Ba2OTe [#129], gap: HSE06, wavelength: 193, period: 100, width: 30, height: 150
functional: an index that was given by hand
remark: with an index that was given by hand
wire-grid extinction ratio at 193 nm: 47.6 dB
wire-grid transmittance at 193 nm: 28 %
film's refractive index n at 193 nm: 2.19
film's extinction coefficient k at 193 nm: 1.21

AcOI [P4/nmm]
functional: r²SCAN+rVV10
net magnetic moment: 0.0 μB per atom

molybdenum triboride [#166]
functional: r²SCAN
bulk modulus: 280 GPa

TaMo3O8 [#1]
functional: r²SCAN
density: 7.37 g/cm³
energy above competing phases: 56 meV/atom
cohesive energy: 6.24 eV/atom
states at Fermi level: 0.16 per eV per atom

TiV4C [#139]
functional: r²SCAN
net magnetic moment: 0.0 μB per atom

Be5Ga2N2S5 [R3m]
functional: r²SCAN
density: 3.31 g/cm³
energy above competing phases: 63 meV/atom
cohesive energy: 4.52 eV/atom

Zn5Te4Se [P3m1]
functional: r²SCAN
electronic permittivity by r2SCAN: 7.45

ordered Li2Mg0.75Cd0.25SiTe4 [#81]
functional: r²SCAN
formation energy: -0.7 eV per atom